First-principles data

Calculations on C13H10N4 (No. 9) with HSE06 hybrid DFT yield a computed least direct gap of 1.98 eV and a computed band gap with spin-orbit coupling of 1.99 eV.
With r2SCAN+rVV10, we obtain for Na4NdSm3Se8 (No. 166) a mean electron mass of 0.52 electron masses.
With r2SCAN meta-GGA, we obtain for CaRh4B4 (No. 86) an energy of formation of -0.58 eV per atom.
Calculations on Cs2La2ZrSe6 (C2/m) with r2SCAN+rVV10 yield a mean Bader basin volume (Cs) of 39.1 Å³, a mean Bader basin volume (La) of 22.2 Å³, a mean Bader basin volume (Zr) of 13.8 Å³ and a mean Bader basin volume (Se) of 39.2 Å³.